Computed values

Task: estimate the DFT-LDA result for monoclinic As2Bi4OSe3 (space group No. 8) (remark: doubtful: it includes the strain energy of another functional's geometry).
Answer: E_form -0.3 eV per atom

Task: estimate the optB88-vdW result for hexagonal Ba2BiLi2Sb (space group No. 187).
Answer: E_form -1.0 eV per atom

Task: estimate the DFT-LDA result for orthorhombic In3Ni3Rh3ScY2 (space group No. 44) (remark: doubtful: it includes the strain energy of another functional's geometry).
Answer: E_form -0.6 eV per atom

Q: What does HSE give for monoclinic F5InZn (space group No. 15)?
A: The E_form is -2.6 eV per atom.

Task: estimate the SevenNet-l3i5 (machine-learned potential) result for tetragonal ordered Hf0.5Zr0.5SiAs (space group No. 99).
Answer: E_form -0.8 eV per atom

Task: estimate the LAK result for rhombohedral I6PdRa (space group No. 166).
Answer: E_form -1.0 eV per atom

Task: estimate the WC result for Cu3In2 (space group P-3m1) (remark: doubtful: it includes the strain energy of another functional's geometry).
Answer: E_form 0.0 eV per atom

Task: estimate the HSE result for orthorhombic NiPdSi2 (space group No. 25) (remark: doubtful: it includes the strain energy of another functional's geometry).
Answer: E_form -0.5 eV per atom

Task: estimate the r²SCAN result for orthorhombic CPbSi (space group No. 44).
Answer: E_form 0.9 eV per atom

Q: What does r2SCAN+rVV10 give for trigonal MoS2Te2Ti (space group No. 156) (remark: doubtful: it includes the strain energy of another functional's geometry)?
A: The E_form is -0.8 eV per atom.

Task: estimate the RPA@r2SCAN result for rhombohedral AuCV2 (space group No. 166).
Answer: E_form -0.4 eV per atom

Q: What does GGA-PBEsol give for HfPbO4 (space group I41/a)?
A: The E_form is -2.2 eV per atom.